DFT results

Al1 In1 Mg1 O4 (Cm, No. 8), neutral O interstitial (Oᵢ), supercell size: 28 atoms, reference: pure elements | PBEsol | defect formation energy 1.37 eV